Computed values

PBE+D3 run on rutile SnO2(001) [P42/mnm, #136], film thickness 4.8 Å finished: surface energy = 2.13 J/m2
LDA run on Cs2Ge2I3Br3 [Cm] finished: volume = 35.2 Å³/atom
PBE run on SnGeSi2O8 [Cmmm, #65], Va_O^{0} (next to 1 O, 2 Si and 1 Sn), periodic cell with 24 atoms finished: mean outward shift of the defect site's first shell of neighbours = -0.222 Å, largest shift of a host atom = 0.808 Å
PBE run on IrLaSi3(100) [I4mm, #107], film thickness 6.4 Å finished: work function = 3.99 eV
SevenNet-0 (machine-learned potential) run on NaBiAsBr [R3m], neutral Br vacancy, 28-atom cell, from the pure elements (remark: doubtful: it includes the strain energy of another functional's geometry) finished: formation energy = 1.96 eV
SCAN run on MoNbS2Se2 [P3m1, #156], Sb_Mo, 1 of 4 replaced finished: density of states within about 0.4 eV of the Fermi level = 0.453 states/eV per atom
PBEsol run on Ga2AlInO6 [P1, #1], H_i^{0}, 30 atoms per supercell, pure elements as reference (remark: doubtful: it relaxed to a cell whose proportions differ from the given one's by over 8%) finished: formation energy = 0.72 eV
PBE run on TiO2(001) [Pnma, #62], film thickness 4.5 Å finished: surface energy = 0.74 J/m2; vs measured: TiO2 (rutile, P42/mnm): mean surface energy 2.2 J/m² (calorimetry)
PET-MAD-S 1.6 (machine-learned potential) run on ZnCdAsI(11-20) [R3m, #160], film thickness 8.9 Å finished: surface energy = 0.21 J/m2
r2SCAN run on Cr2In [I4/mmm], (110) surface, 8.5 Å film finished: calculated band gap = 0.00 eV
PBEsol run on MoVLi2O4 [C2/m, #12] finished: lowest optical phonon at the zone centre (negative if imaginary) = -492.1 cm⁻¹
PET-OMAD-S (machine-learned potential) run on Zn5CdTeS2Se3 [Cm, #8] finished: formation energy = -0.62 eV/atom